compound  symmetry  theory  result
MgPd<sub>3</sub>  No. 221  a learned potential, quasi-harmonic to first order, on a structure that the potential relaxed and DFT didn't  thermal expansion coefficient along the c axis at room temperature from a machine-learned potential 12.3 ppm/°C
scheelite-type thallium(I) perrhenate  -  HSE  calculated direct gap E<sub>g</sub>^dir 4.12 eV
Nb<sub>7</sub>Se<sub>2</sub>  No. 139  r²SCAN with the coupling to phonons  electronic specific heat coefficient γ calculated with r2SCAN 25.16 mJ/(mol K²)
GeSi<sub>2</sub>O<sub>6</sub>  No. 5  r²SCAN, of the electrons alone, at long wavelengths  index of refraction 1.595; birefringence δ 0.018